According to DFT-LDA, C₂GaInO₂Y₂ (space group P3m1) (2/2 superlattice) has a calculated bandgap of 1.22 eV.